First-principles data

Crystal & Symmetry & Functional & R(450 nm) [%] & R(550 nm) [%] & R(633 nm) [%] & R(650 nm) [%] \\
\hline
MgZrRh2 & P4/mmm & r²SCAN & 41 & 48 & 55 & 56 \\
ZrNiIn5 & P4/mmm & r²SCAN & 59 & 58 & 55 & 55 \\
HfGa2Al & I4/mmm & r²SCAN & 62 & 53 & 48 & 48 \\
La2Ga3Si & Fmmm & r²SCAN & 43 & 44 & 57 & 59 \\
Zr2V3Co & R-3m & r²SCAN & 55 & 61 & 63 & 64 \\
Sc10C3Sb4 & I4/mmm & r²SCAN & 36 & 31 & 29 & 29 \\
Nb2FeSi2 & Immm & r²SCAN & 49 & 49 & 51 & 52 \\
La3In2Al & P-3m1 & r²SCAN & 61 & 62 & 56 & 57 \\
SrAuScS3 & P21/m & r²SCAN & 25 & 23 & 24 & 24 \\
Pd6Ga2B & Fm-3m & r²SCAN & 54 & 67 & 70 & 69 \\
Y5RhAu2 & Pbam & r²SCAN & 39 & 49 & 54 & 54 \\
Ca2Ir2Si2C & C2/m & r²SCAN & 40 & 41 & 44 & 45 \\